First-principles data

monoclinic hafnium dioxide, Sn-on-Hf substitution neighboring an Al-on-Hf substitution, charge 0, spin 1/2, about C1 symmetry, nucleus: O with 1 Al at 2.11 Å, 1 Hf at 2.28 Å and 1 Sn at 2.28 Å, with the most spin by r²SCAN on HSE06 geometries (remark: a lower, rearranged state exists) => quadrupole coupling eQVzz/h of ¹⁷O -12.3 MHz, net spin on the atom (in its Voronoi cell) 0.786 electrons